Calculated properties

We ran r2SCAN on single-layer NbOCl2 with the NbOI2-type structure (in a form with the cell's two metals shifted opposite ways, on its own relaxed lattice) (remark: not checked against measurements) and found that its relative energy (polar phase set to zero) is 4.98 meV per 8-atom cell.